Calculated properties

1. c-In2O3, substitutional Al on the In site paired with substitutional C on the O site, charge +4, C1 symmetry, local vibrational mode: the 4th highest of 7 found about its light atoms: DFT-r2SCAN (remark: further local modes may be missing) KE(defect Al)/KE(mode) 0.40, mode kinetic energy fraction on O at 1.77 Å from the defect Al atom (higher value of 2 such neighbors) 0.26, fraction of the mode's kinetic energy on an O atom 1.77 Å from the defect's Al (smaller fraction of 2 such atoms) 0.23, mode kinetic energy fraction on O at 1.75 Å from the defect's Al 0.06, angle between ⟨110⟩ and the displacement of the defect Al atom 10 degrees
2. the fcc Ir(111) / 4 atomic planes of rock-salt TiC(001) / fcc Ir(111) junction, listed from the bottom up, matched at 16:11:16 surface cells, strained by up to 1.3%, each crystal's close-packed rows turned from the last one's by 4° then 4°, the two leads twinned: DFT-PBEsol (remark: the same calculation in r2SCAN missed its lab check; an idealized interface; a lower structure may exist) adhesion energy per unit area at the upper Ir/TiC interface 3.23 J/m²
3. V_O–N complex near the a-Al2O3/a-In3GaZn2O8 interface, 0.6 Å into the amorphous In3GaZn2O8 from interface 2: HISS (remark: one site in one model; a lower structure may be missing; includes a wider rearrangement of the stack; not checked against measurements) reaction energy of passivation with N2 as the atomic reservoir, E_F at midgap of amorphous In3GaZn2O8 (negative if exothermic) 1.69 eV, defect passivation energy using NH3 precursor, 3/2 H2 released, mid-gap Fermi level of amorphous In3GaZn2O8 (negative = energy released) 2.92 eV
4. Mo segregated at the fcc Rh Σ5 (310)[001] symmetric tilt GB, substituting for Rh, 4.38 solute atoms per nm²: LAK + Landauer transport (remark: the same calculation in r2SCAN missed its lab check on pure metals' clean boundaries; may not be converged) solute contribution to the specific grain boundary resistance 0.131 fΩ m², area-specific resistance 0.633 fΩ m², mean probability of electron backscattering at the interface 60.1 %, G/A (Landauer) 0.9499 ×10¹⁵ S/m²
5. NH2/NH-terminated amorphous Si3N4 (4.3 NH2/nm², 4.3 NH/nm²), reaction [C5H7O2]* + HfCp2Me2 → Me* + [C5H7O2]Hf(C5H5)2Me (HfCp2Me2 = bis(cyclopentadienyl)dimethylhafnium) at a full inhibitor layer of acetylacetone (enol) (bound by Hacac + NH2* → C5H7O2* + NH3; 3.4 per nm²), 1.16 nm² cell, gas at 10 Pa: transition-state theory on HSE06-D3(BJ)//r2SCAN+rVV10 (remark: not checked against measurements; from a constrained structure, not a true saddle; its edge-sharing tetrahedra may be unusually reactive; one patch of a glass that a learned potential made; the final products' energy is unknown; the slab has a lower form; with estimated vibrations) log10 of the net rate per site in s⁻¹ at 150 °C, ignoring competing reactions -57.6, log10 of the net rate per site in s⁻¹ at 250 °C, ignoring competing reactions -47.1, log10 of the net rate per site in s⁻¹ at 350 °C, ignoring competing reactions -40.1
6. monoclinic O2Zr (P21/c), Zr-vacancy-assisted migration of Zr-site Ge, path: the lowest for long-range travel along one line, charge -4: DFT-r2SCAN (remark: a rival form or path lies close; not checked against measurements) E_m(ΔV/V_0 = -1.5%, hydrostatic strain) 2.507 eV, E_m(ΔV/V_0 = +1.5%, hydrostatic strain) 2.640 eV, activation energy for migration under -2% biaxial strain in the (001) plane 2.101 eV, activation energy for migration under +2% biaxial strain in the (001) plane 2.973 eV, activation energy for migration with uniaxial stress along [100] giving -1% strain 2.481 eV, activation energy for migration with uniaxial stress along [100] giving +1% strain 2.720 eV
7. otherwise H-terminated 4H-SiC(11-20), reaction Al(CH3)3(g) → Al(CH3)2* + CH3* (dissociative adsorption; Al(CH3)2 goes to the C atom and CH3 to the Si atom) at two bonded surface atoms (bare Si and bare C), 1.07 nm² cell: rev-vdW-DF2//r2SCAN+rVV10 (remark: not checked against measurements) energy of adsorption before reaction, with negative values for bound states -0.79 eV, reaction energy with the separated reactants as the zero of energy, to the product -3.07 eV
8. gaseous AlFI2, name: fluorodiiodoaluminium: ωB97X-D3(BJ) harm. freq. (mode 1/6, ascending) 76 cm-1, harm. freq. (mode 2/6, ascending) 160 cm-1, harm. freq. (mode 3/6, ascending) 195 cm-1, harm. freq. (mode 4/6, ascending) 262 cm-1, harm. freq. (mode 5/6, ascending) 482 cm-1, harm. freq. (mode 6/6, ascending) 866 cm-1
9. gas-phase dissociative ionization e⁻ + Mo(CO)4(CNMe) → Mo(CO)3(CNMe)⁺ + CO + 2 e⁻, CNMe: methyl isocyanide: ωB97M-V//ωB97X-D3(BJ) (remark: not checked against measurements; far from the other functionals) thermodynamic energy threshold E_thr at 0 K 8.39 eV
10. chlorinated (-111)-oriented slab of monoclinic HfO2 with 9.2 × 10¹⁴ chlorine atoms per cm², reaction Hf* + CO(g) → Hf(CO)* at a top Hf atom (originally bonded to 4 O and 3 Cl), 1.31 nm² cell: RPBE//r2SCAN+rVV10 (remark: not checked against measurements; includes the strain of a crowded layer; may include a rearrangement of the surface) ΔE_uptake of the ligand -2.40 eV
11. amorphous SiO2 with 4.1 OH per nm², bis(cyclopentadienyl)cobalt adsorbed on a full inhibitor layer of (dimethylamino)trimethylsilane (bound by SiMe3(NMe2) + H* → SiC3H9* + C2H7N; 2.8 per nm²), less one molecule per cell,, 1.45 nm² cell, gas at 10 Pa: transition-state theory on rev-vdW-DF2//r2SCAN+rVV10 (remark: not checked against measurements; one patch of a glass that a learned potential made; the slab has a lower form; with estimated vibrations) log10 θ_mol,eq (fractional, non-reactive) at 250 °C -6.5
12. gas-phase reaction MoH2Cp2 → MoHCp2 + H: a collision-limit estimate on ωB97M(2)//PBE0-D3(BJ) with Lindemann falloff (remark: not checked against measurements) upper bound on the rate constant as log10(k/s⁻¹), 300 °C, 100 Pa N2 -9.4
13. the gas-phase reaction MoOCl4 + Si(OOH)(OSiH3)3 → MoO(OOSi(OSiH3)3)Cl3 + HCl, second reactant: a molecular model of a hydroperoxide; surface modeled: silica: PW6B95-D3(BJ)//ωB97X-D3(BJ) (remark: not checked against measurements; the new group bends back onto the metal, which a surface may not allow) heat of reaction ΔH at 298 K -38.5 kJ mol⁻¹
14. isolated system of one neutral rubidium atom and one neutral rhenium atom, lowest electronic state found, relative to the separate atoms: scalar-relativistic ωB97M-V (remark: not checked against measurements; lacks spin-orbit coupling, which matters here) V(r = 1.8 Å) 8.381 eV, V(r = 2 Å) 4.202 eV, V(r = 2.2 Å) 2.293 eV, V(r = 2.4 Å) 1.170 eV, V(r = 2.6 Å) 0.525 eV, V(r = 2.8 Å) 0.171 eV
15. cubic Ru (Fm-3m), (111) coherent twin boundary: DFT-r2SCAN (remark: rough) expansion normal to the fault plane -0.04 Å
16. hexagonal B2Ti (P6/mmm), vacancy-mediated migration of Al, on Ti's site, paired with a vacancy of Ti: PBEsol on r2SCAN geometries (remark: not checked against measurements; activation energies built on it missed their lab check) activation energy for migration within the (001) plane 5.79 eV, upper bound on the 3D migration barrier 8.88 eV, maximum saddle-point energy of the dopant-moving jumps, with the lowest dopant–vacancy pair as zero 2.05 eV
17. gas-phase dipolar dissociation e⁻ + Co(CO) → CO⁺ + Co⁻ + e⁻: ωB97M-V//ωB97X-D3(BJ) (remark: not checked against measurements; spin-contaminated) thermodynamic energy threshold E_thr at 0 K 14.21 eV
18. stack of amorphous HfO2 on monolayer WSe2, interface 1: r2SCAN+rVV10 (remark: one small model of the interface; the same calculation in HSE06 missed its lab check) valence band offset (VBM of monolayer WSe2 less that of amorphous HfO2) 1.81 eV, conduction band offset (CBM of amorphous HfO2 less that of monolayer WSe2) 1.20 eV
19. Si0.5Ge0.5(100)-(2×1), with one Cl on each dimer atom, etch step (*Si)2GeCl2 + Cl(g) → (*Si)GeCl3 + *Si• (Cl• breaking the Ge-Si back bond, from the Ge side; once the site has reacted with 1 Cl2), at a site where one Ge atom starts bonded to Cl at 2.14, Cl at 2.24, Si at 2.37, Si at 2.46 Å, 1.22 nm² cell: rev-vdW-DF2//r2SCAN+rVV10 (remark: r2SCAN+rVV10 missed its lab check on barriers; includes the strain of a crowded layer; its electronic state is in doubt; one random arrangement of the alloy; semilocal DFT tends to lower or remove radicals' barriers; the etchant has already bound at the start; the path was followed in a higher electronic state; the saddle may be that of another motion) forward activation energy, relative to the initial state (IS) 0.08 eV
20. a-In–Ga–Zn–O with cation ratio In:Ga:Zn = 4:1:1, O atom (bonded to 3 In; 3.15 Å from the defect) at interstitial H (charge -1; as H on metal; nearest metals In at 1.8 Å, In at 2.0 Å, In at 2.9 Å, In at 3.0 Å and Ga at 3.0 Å): HSE06 on r2SCAN geometries (remark: such values missed their lab check; a learned potential made the glass; usually not the lowest form at this charge) ¹⁷O quadrupolar coupling constant C_Q 5.19 MHz
21. amorphous Si2N2O surface with 1.7 NH2/nm², 3.4 OH/nm² and 3.4 NH/nm², etch step (*NH)2(*O)Si(OH) + HF(g) → (*NH)(*O)SiF(OH) + *NH2 (HF breaking the Si-N back bond, with a neighbouring group of the surface as the proton's relay), at the Si that starts bonded to O at 1.62, O at 1.66, N at 1.70 and N at 1.73 Å, whose 1.70 Å bond breaks, 1.18 nm² cell: HSE06-D3(BJ)//r2SCAN+rVV10 (remark: not checked against measurements; one patch of a glass that a learned potential made; one site of one small amorphous model; the surface is metastable, as it has a lower form) energy change on adsorption of the intact reactant (negative if bound) -0.82 eV, relative energy of the product at the best site found (separated reactants as zero) -1.10 eV
22. bare (110)-oriented tungsten surface, C atom (in C8H24N4Ta; bonded to 3 H and N; C-N 1.46 Å) of reacted Ta(NMe2)5 (split into C8H24N4Ta (on W) and C2H6N (on W)), coverage 0.88 per nm²: r2SCAN+rVV10 (remark: other products may be lower) minimum C–H bond length 1.10 Å, longest C–H bond length 1.12 Å, height along the surface normal, measured from the adsorbate-free slab's topmost heavy atom 2.6 Å
23. Ta (110), bare, reaction MoOCl4 → MoCl4* + O*, 1.23 nm² cell: r2SCAN+rVV10 Bader charge on the reacting Ta atom in the transition state 0.36 e, Bader charge on the reacting Mo atom in the transition state 0.67 e, Bader charge on the reacting O atom in the transition state -1.22 e
24. polar orthorhombic (Pca21) ZrO2 with Ni on 3.12% of the cation sites and compensating vacancies on 1.56% of the O sites, stress-free, one quasi-random Zr31NiO63 cell, single domain, axis 1 the long one and 3 along the polarization as counted from fluorite: DFT-PBEsol (remark: not checked against measurements) elastic stiffness coefficient c44 (Voigt notation) 76 GPa, elastic stiffness coefficient c55 (Voigt notation) 77 GPa, elastic stiffness coefficient c66 (Voigt notation) 109 GPa